Calculated properties

PET-OMat-S (machine-learned potential) predicts that monoclinic Y₆Bi₃TeSe₂ [C2/m] has a G_H of 30.01 GPa, a VRH Young's modulus of 76.93 GPa, a Poisson's ratio (Voigt–Reuss–Hill average) of 0.282, a v_L (polycrystal) of 3.767 km s⁻¹, a polycrystalline shear wave velocity of 2.076 km s⁻¹ and a θ_D from elastic constants of 224.9 K. r2SCAN meta-GGA gives orthorhombic LiIn₂BiSeS [Imm2] a G_H of 15.73 GPa, a VRH Young's modulus of 41.05 GPa, a LiIn₂BiSe₂–LiIn₂BiS₂ mixing energy (I4̄m2 endmembers as reference) of 1.868 meV per atom, a Poisson's ratio (Voigt–Reuss–Hill average) of 0.304, a v_L (polycrystal) of 3.228 km s⁻¹ and a polycrystalline shear wave velocity of 1.712 km s⁻¹.